r2SCAN+rVV10 gives SiMe3(NMe2) adsorbed on Cu(100), with half a layer of Cl in fourfold hollows (c(2×2)) (coverage 0.99 per nm², intact) a shortest non-bonded adsorbate N to surface Cl distance of 3.15 Å.